a free-standing (112) film of 8 cation layers cut from tetragonal (P42/nmc) HfO2, indexed on a 3.6 × 3.6 × 5.2 Å cell, with 1 NH3 taken up on each face per 36 Å² cell by r2SCAN on r2SCAN+rVV10 geometries (remark: not checked against measurements) => bulk energy of the parent phase with respect to monoclinic P21/c bulk 147.5 meV per cation
freestanding ZrO2 membrane with (111) faces and 2 cation layers, derived from the polar oIII polymorph (Pca2_1), polar axis c, with 4 × (O replaced by 2 F) on each face per 46 Å² cell, faces named by its polarization as cut by HSE06 on r2SCAN+rVV10 geometries (remark: not checked against measurements) => bulk energy of the parent phase with respect to monoclinic P21/c bulk 62.7 meV per cation